A tin atom occupying a silicon lattice site in ZrCo₃Si₂ (P6/mmm) (1-in-12 replacement) was studied in GGA-PBEsol, where its density of states within about 0.4 eV of the Fermi level equals 0.700 states/eV per atom.
Within r2SCAN meta-GGA, neutral copper on the aluminum site in Zr₃PdCu₂Al₃ (P31m) (supercell size: 27 atoms) is found to have a density of states within about 0.4 eV of the Fermi level of 0.613 states/eV per atom.
SnGe2Si5 (P3m1) was studied in r2SCAN+rVV10, where its density of states within about 0.4 eV of the Fermi level equals 0.100 states/eV per atom.
Within DFT-LDA, a neutral Si vacancy (site 4 of 4) in TiNi3Si4 (Pmc21) (32-atom cell) is found to have a density of states within about 0.4 eV of the Fermi level of 0.466 states/eV per atom.